| formula | system | functional | result |
|---|---|---|---|
| gaseous PdMe2(tmeda) | tmeda: tetramethylethylenediamine | PBE0-D3(BJ) | R(Pd-C), central atom-ligand 2.015 Å; R(Pd-N), central atom-ligand 2.245 Å; central Pd atomic charge from intrinsic atomic orbitals 0.42 e; QTAIM charge on the central Pd 0.33 e |
| gaseous Pd(CO)4 | name: tetracarbonylpalladium | ωB97X-D3(BJ) | distance between the central Pd atom and a coordinating C atom 2.026 Å; minimum bond angle θ(C–Pd–C) 109 °; largest C–Pd–C bond angle 110 ° |
| gaseous Pd(CO) | name: carbonylpalladium | ωB97X-D3(BJ) | Pd–C separation 1.861 Å |